First-principles data

According to r2SCAN, Pd4AgTe (P21/m) has a C_abs/V of a small sphere in water (400–700 nm) of 19 μm²/μm³ and a C_abs/V of a small sphere in water (700–1350 nm) of 5.2 μm²/μm³.
According to r2SCAN, Cr₂NiRh (P4/mmm) has a C_abs/V of a small sphere in water (400–700 nm) of 8.4 μm²/μm³ and a C_abs/V of a small sphere in water (700–1350 nm) of 4.3 μm²/μm³.
At the r2SCAN level, TlSc3N2 (P63/mmc) shows a C_abs/V of a small sphere in water (400–700 nm) of 25 μm²/μm³ and a C_abs/V of a small sphere in water (700–1350 nm) of 6.7 μm²/μm³.
According to r2SCAN, Bi₂InPd₇Sb₂ (C2/m) has a C_abs/V of a small sphere in water (400–700 nm) of 17 μm²/μm³ and a C_abs/V of a small sphere in water (700–1350 nm) of 3.2 μm²/μm³.